First-principles data

O-site vacancy in a low-density amorphous InGaZnO4 model (5.24 g/cm³), site-averaged by r2SCAN + transition-state theory (remark: a learned potential made the glass; not checked against measurements) => log10 vacancy hopping rate [s⁻¹], lowest-Ea jump, charge +2, 100 °C 3.8, log10 vacancy hopping rate [s⁻¹], lowest-Ea jump, charge +2, 250 °C 6.5, log10 vacancy hopping rate [s⁻¹], lowest-Ea jump, charge +2, 400 °C 7.9